DFT results

MgTiCuZn in F-43m, +3% equibiaxial strain in (110), other strain components zero
functional: HSE06
electronic DOS in a window of about ±0.2 eV centered on the Fermi energy: 0.432 states/eV per atom
mean carrier speed at the Fermi energy: 5.341 10⁵ m/s
strain energy: 18.31 meV per atom
direction-averaged in-plane stress σip (positive for tension): 5.935 GPa